| Crystal | System | Theory | Shortest bond from adsorbate O to surface W [Å] |
|---|---|---|---|
| OH adsorbed on W(110), with half a layer of O in threefold hollows (2×1) | coverage 0.88 per nm², intact | RPBE | 2.13 |